Computed values

With LDA, we obtain for SrCaNI in P63mc (remark: doubtful) an electron effective mass of 0.25 m_e.
Calculations on GaBiSSe3 in P1 with r²SCAN yield an electron effective mass of 0.38 m_e.